Simulation summary

PBEsol ΔSCF on r2SCAN+rVV10 geometries predicts that a surface O atom (bonded to H and Ga, and to Zr of the adsorbate; 0.3 Å below the adsorbate-free surface's top heavy atom) beside the adsorbed product of the step O-H* + Zr(NMe2)4 → O-Zr(NMe2)3* + HNMe2 on hydroxylated β-Ga2O3(010), with 5.8 terminal OH and 5.8 bridging OH per nm² (coverage 0.73 per nm²) (remark: its lab check passed, but had no case like this; the product may have lower forms) has a binding energy E_b of the oxygen 1s level with respect to the vacuum level of the surface without adsorbates (calibrated to one measured line) of 537.00 eV and an O 1s core-level shift with respect to the substrate line of 1.23 eV.